RbNa4I5 (C2/m), neutral Na interstitial, 30-atom cell, from the pure elements | r2SCAN+rVV10 (remark: doubtful: it includes the strain energy of another functional's geometry) | formation energy 2.0 eV
rhombohedral V<sub>3</sub>FeGaSe<sub>8</sub> (#160) | OFR2 | density of states within about 0.4 eV of the Fermi level 0.263 states/eV per atom | spin polarisation near the Fermi level 48.45 % | largest spin moment on one atom 1.453 μB
trigonal BaSrAg<sub>2</sub>Zn<sub>2</sub> (#164) | PET-OMAD-S (machine-learned potential) | elastic constant C44 16.19 GPa | Poisson's ratio (Hill average) 0.304 | longitudinal speed of sound in a polycrystal 3.197 km/s | transverse speed of sound in a polycrystal 1.698 km/s | elastic Debye temperature 189.8 K
tetragonal TiNbCo<sub>5</sub>Al (#123), Al<sub>Co</sub><sup>0</sup> (next to 8 Co and 4 Nb), 32-atom cell | SOGGA11 | density of states within about 0.4 eV of the Fermi level 0.572 states/eV per atom | net spin moment of the cell 0.002 μB | largest spin moment on one atom 0.001 μB
D03 Fe<sub>3</sub>Ga, As<sub>Fe</sub> (next to 4 Fe and 4 Ga), 1 in 24 | r²SCAN (remark: doubtful) | net spin moment of the cell 58.82 μB
rhombohedral Au<sub>3</sub>SnBi<sub>3</sub> (#148) | PBEsol | calculated band gap 0.0 eV
tetragonal LaRhNiSi<sub>2</sub> (#129) | MACE-MPA-0 (machine-learned potential) | elastic constant C44 70.38 GPa | Poisson's ratio (Hill average) 0.276 | longitudinal speed of sound in a polycrystal 5.112 km/s | transverse speed of sound in a polycrystal 2.844 km/s | elastic Debye temperature 367.5 K
LaPd2Au (Pmma) | r2SCAN+SOC | density of states within about 0.2 eV of the Fermi level 0.283 states/eV per atom
orthorhombic IrSi, (010) facet, 8.1 Å film | r²SCAN | surface energy 2.1 J/m2
K2IrCl2Br4 (C2/m), (001) surface, 11.7 Å film | TASK | work function 6.0 eV
LaAuInGa2 (Imm2), (100) surface, 4.3 Å film | N12 | density of states within about 0.2 eV of the Fermi level 0.724 states/eV per atom
LiNbO3-type ZnGeO<sub>3</sub>, Fe<sub>Ge</sub>, 1 in 8 | r2SCAN+rVV10 | substitution energy 1.8 eV